Computed values

compound & space group & case & theory & remark & result \\
\hline
gaseous Rh(CO)(NH3) & - & name: ammine(carbonyl)rhodium & PBE0-D3(BJ)//ωB97X-D3(BJ) & not checked against measurements & vertical ionisation energy (VIE) 6.91 eV; vertical electron affinity 0.62 eV; EA_ad 0.79 eV; VDE (anion) 0.88 eV \\
4-atom Ru cluster on the Pt(111) surface & - & minimum-energy piled-up or vertical arrangement & r²SCAN+rVV10 & the program warned about an electronic state & shortest Ru-Ru bond length in the cluster 2.26 Å; distance to the nearest surface Pt atom 2.51 Å; Q$_{Bader}$ of the cluster 0.99 e; net spin magnetisation of the cluster by Hirshfeld partitioning 3.2 μ_B; adhesion energy from a single-point free-cluster reference at the supported geometry (positive if bound) 9.85 eV \\
gas-phase ion-pair formation e⁻ + Mo(cod) → Mo⁻ + cod⁺ + e⁻ & - & cod: 1,5-cyclooctadiene & r²SCAN-D4//ωB97X-D3(BJ) & not checked against measurements & thermochemical threshold at 0 K 9.71 eV \\
low-density non-crystalline InGaZnO$_{4}$ (mass density 5.53 g/cm³) & - & In atom (neighbours O at 2.07, 2.17, 2.20, 2.24 and 2.32 Å; nearest metal Ga at 3.09 Å; 2.11 Å from the defect) at an O vacancy (charge +1; the missing O was bonded to 2 In and 2 Ga; nearest metals Ga at 1.9 Å, In at 2.1 Å, Ga at 2.5 Å, In at 2.6 Å and Ga at 3.4 Å) & LAK on r²SCAN geometries & not checked against measurements; a learned potential made the glass; the isotropic part lacks core polarization; this form is never the stable one in HSE06 & a$_{iso}$(¹¹⁵In) 845 MHz; principal value of A(¹¹⁵In) with the smallest magnitude 807 MHz; ¹¹⁵In hyperfine coupling tensor principal component (intermediate in magnitude) 810 MHz; principal ¹¹⁵In hyperfine coupling constant of greatest magnitude 918 MHz \\
amorphous Al$_{2}$O$_{3}$ film surface with an areal OH density of 7.2/nm² & - & H2 adsorbed on a full inhibitor layer of methanesulfonic acid (bound by MeSO3H + OH* → CH3SO3* + H2O; 3.6 per nm²), 1.11 nm² periodic slab model & transition-state theory on HSE06-D3(BJ)//r²SCAN+rVV10 & r2SCAN+rVV10 missed its lab check on layers' densities and losses; one patch of a glass that a learned potential made; the reference surface relaxed to a lower form; the slab has a lower form & log10 of the rate constant for non-dissociative desorption in s⁻¹ at 150 °C 12.8; log10 of the rate constant for non-dissociative desorption in s⁻¹ at 250 °C 12.8; log10 of the rate constant for non-dissociative desorption in s⁻¹ at 350 °C 12.8; log10 of the rate constant for non-dissociative desorption in s⁻¹ at 450 °C 12.8 \\
tetragonal Ti$_{2}$N & P4$_{2}$/mnm & migration of the molybdenum interstitial & RPBE on r²SCAN geometries & not checked against measurements; a lower, disordered structure isn't counted & diffusion barrier along [001] 0.34 eV; 3D migration barrier 0.73 eV; solution energy at the highest saddle point, relative to bulk Mo 6.19 eV \\
GaP & - & $\mathrm{Ru_{Ga}}$, M$_{tot}$ = 2 μ_B at q = -1, M$_{tot}$ = 3 μ_B at q = -2 & DD-r²SCAN & the spin is unsure; such values missed their lab check & emission FWHM at 0 K for electron capture in charge state -1 0.14 eV; emission linewidth at 0 K for hole capture by the -2 charge state 0.15 eV \\
zero-bias MIM junction of FE Hf$_{0.5}$Zr$_{0.5}$O$_{2}$(001) (Pca2_1) with W(110) on both sides & - & 8 cation planes thick, ordered alloy, bcc W strained to fit the film, single domain, polarization counted from cubic fluorite, with Si in place of all the outermost cations at its top interface, polarized away from the top interface & PBEsol on r²SCAN+rVV10 geometries & not checked against measurements; an interface reacted & n-type Schottky barrier shift at the top interface with respect to the stoichiometric case 0.09 eV \\